Simulation summary

We ran DFT (PBEsol) on Cu4Hg2SiGeS8 (space group Pm) (+0.5% uniaxial strain along [100]) and found that its strain energy per atom is 0.183 meV atom⁻¹ and its uniaxial stress (tension positive) is 0.616 GPa. When Pd$_4$Nb (space group I4/m) (-1% (001) biaxial strain) is calculated with PET-OMat-S (machine-learned potential), the strain energy per atom is 1.516 meV atom⁻¹ and the mean in-plane stress (negative in compression) is -1.617 GPa. When Ti$_3$Pb$_2$O$_8$ (space group C2/m) ((010) biaxial strain, ε$_∥$ = +1.5%, ε$_⊥$ = 0) is calculated with SevenNet-l3i5 (machine-learned potential), the strain energy per atom is 3.191 meV atom⁻¹ and the mean in-plane stress (negative in compression) is 2.259 GPa. We ran BLYP+D3(BJ) on α-AgGaO2 (space group R-3m) (+1.5% uniaxial strain along [1-100]) and found that its strain energy per atom is 1.588 meV atom⁻¹ and its uniaxial stress (tension positive) is 2.666 GPa. We ran vdW-DF2 on 3R-tungsten diselenide ((0001) biaxial strain, ε$_∥$ = +1%, ε$_⊥$ = 0) and found that its strain energy per atom is 2.535 meV atom⁻¹ and its mean in-plane stress (negative in compression) is 1.746 GPa. When BeZnTe2 (space group R3m) (+2.4% biaxial strain in the (0001) plane) is calculated with mBEEF, the strain energy per atom is 11.99 meV atom⁻¹ and the mean in-plane stress (negative in compression) is 2.273 GPa. When ThCdNAs (space group R-3m) (+1.5% uniaxial strain along [11-20]) is calculated with r2SCAN+rVV10, the strain energy per atom is 1.816 meV atom⁻¹ and the uniaxial stress (tension positive) is 1.873 GPa. We ran SevenNet-l3i5 (machine-learned potential) on ordered Al$_{0.5}$Sc$_{0.5}$N (space group C2/m) (+1.5% (100) biaxial strain) and found that its strain energy per atom is 6.627 meV atom⁻¹ and its mean in-plane stress (negative in compression) is 6.771 GPa. We ran Stillinger-Weber (force field) on 4H-zinc sulphide (+2.4% strain along the [11$\bar{2}$0] axis, no transverse cell relaxation) and found that its strain energy per atom is 3.574 meV atom⁻¹ and its uniaxial stress (tension positive) is 2.447 GPa. When B$_5$P$_3$AsSb (space group R3m) (applied [1$\bar{1}$00]–[0001] shear of +5.4%) is calculated with GFN1-xTB (tight binding), the strain energy per atom is 11.79 meV atom⁻¹ and the shear stress is 5.262 GPa. We ran PET-OMat-S (machine-learned potential) on TlYSe$_2$ (space group P6$_3$/mmc) (+1% (0001) biaxial strain) and found that its strain energy per atom is 1.327 meV atom⁻¹ and its mean in-plane stress (negative in compression) is 0.715 GPa. We ran BLYP on ScO$_2$ (scandium dioxide) (space group C2/m) (+3% strain along the [100] axis, no transverse cell relaxation) and found that its strain energy per atom is 8.873 meV atom⁻¹ and its uniaxial stress (tension positive) is 8.665 GPa. When ε-indium monoselenide (applied [1$\bar{1}$00]–[0001] shear of +1.12%) is calculated with r2SCAN+D3(BJ), the strain energy per atom is 0.107 meV atom⁻¹ and the shear stress is 0.103 GPa. We ran Vashishta (force field) on SiC (space group P3m1) (-1.5% uniaxial strain along [11-20]) and found that its strain energy per atom is 2.485 meV atom⁻¹ and its uniaxial stress (tension positive) is -5.156 GPa. When GaInO$_3$ II (applied [0001]–[11$\bar{2}$0] shear of +0.75%) is calculated with r2SCAN meta-GGA, the strain energy per atom is 0.205 meV atom⁻¹ and the shear stress is 0.763 GPa. When 1T-HfSe2 (space group P-3m1) (-2.4% uniaxial strain along [11-20]) is calculated with rev-vdW-DF2, the strain energy per atom is 5.783 meV atom⁻¹ and the uniaxial stress (tension positive) is -2.892 GPa. We ran DFT (PBEsol) on ordered CaS$_{0.5}$Se$_{0.5}$ (space group R$\bar{3}$m) ((0001) biaxial strain, ε$_∥$ = +1.5%, ε$_⊥$ = 0) and found that its strain energy per atom is 4.029 meV atom⁻¹ and its mean in-plane stress (negative in compression) is 1.875 GPa. When ordered In$_{0.6}$Ga$_{0.4}$P$_{0.4}$Sb$_{0.6}$ (space group R3m) (uniaxially strained by +1% along [0001]) is calculated with r2SCAN meta-GGA, the strain energy per atom is 0.887 meV atom⁻¹ and the uniaxial stress (tension positive) is 0.979 GPa. When cinnabar (mercury sulfide) (applied [0001]–[1$\bar{1}$00] shear of +0.75%) is calculated with SevenNet-l3i5+D3(BJ) (machine-learned potential), the strain energy per atom is 0.083 meV atom⁻¹ and the shear stress is 0.149 GPa. We ran Tersoff (force field) on zinc-blende GaAs (space group F-43m) (+2% biaxial strain in the (110) plane) and found that its strain energy per atom is 7.700 meV atom⁻¹ and its mean in-plane stress (negative in compression) is 2.703 GPa. We ran DFT (PBEsol) on delafossite YCuO2 (space group R-3m) (+4.5% shear strain between [11-20] and [1-100]) and found that its strain energy per atom is 5.753 meV atom⁻¹ and its shear stress is 2.709 GPa. We ran rigid-ion Morse (force field) on ZnSc$_2$GeO$_6$ (space group R3) (applied [11$\bar{2}$0]–[1$\bar{1}$00] shear of +3.6%) and found that its strain energy per atom is 4.382 meV atom⁻¹ and its shear stress is 3.615 GPa. When cubic zinc telluride (+1.5% (111) biaxial strain) is calculated with PET-OMAD-S (machine-learned potential), the strain energy per atom is 3.901 meV atom⁻¹ and the mean in-plane stress (negative in compression) is 1.452 GPa. We ran SevenNet-0 (machine-learned potential) on CdCu$_2$SiS$_4$ (space group Pmn2$_1$) (+1.5% strain along the [010] axis, no transverse cell relaxation) and found that its strain energy per atom is 1.315 meV atom⁻¹ and its uniaxial stress (tension positive) is 1.421 GPa.